prereaction complex for HfI4(g) + Si(OCH3)(OSiH3)3(g) → Hf(CH3O)I3(g) + SiI(OSiH3)3(g), singlet; second reactant: a molecular model of a methoxy group; surface modeled: silica; ωB97X-D3(BJ); entropy with respect to the infinitely separated reactants (298 K, 1 bar) -227.2 J/(mol K); length of the additional Hf-O bond between the two reactants 2.33 Å; Hf–O Mayer BO (additional inter-reactant bond) 0.29; Hirshfeld partial charge summed over the first reactant's atoms -0.22 e